| Crystal | Case | Theory | Result |
|---|---|---|---|
| c-CCHCHCHCH/Ni(111) | - | rev-vdW-DF2 | shortest bond from adsorbate C to surface Ni 1.92 Å; longest C-C bond length within the adsorbate 1.47 Å; C-H bond length within the adsorbate 1.09 Å |
| chain-C6 adsorbed on Al/Ni-terminated NiAl(110) | chain-C6: a chain of bare carbon atoms | rev-vdW-DF2 | shortest bond from adsorbate C to surface Ni 1.88 Å; shortest bond from adsorbate C to surface Al 2.24 Å; longest C-C bond length within the adsorbate 1.32 Å |